cobalt nickel silicide (Co3NiSi8) (Cmmm, orthorhombic) (uniaxial strain ε = +1% along [100]) was studied in GFN1-xTB (tight binding), where its mean atomic volume equals 13.9 A^3/atom.

Within DFT-PBEsol, strontium scandium niobium oxide (SrSc2NbO6) (R32, rhombohedral) is found to have a mean atomic volume of 12.6 A^3/atom.